Within N12, Te substituting for S (site 1 of 4) in In3GaS4 (P2/m) (1 in 16) (remark: doubtful: it includes the strain energy of another functional's geometry) is found to have a substitution energy E_sub of 0.74 eV.

Within DFT-PBEsol, a La substitutional on Sc in rock-salt ScN (Fm-3m) (site fraction 1/16) is found to have a substitution energy E_sub of 3.59 eV.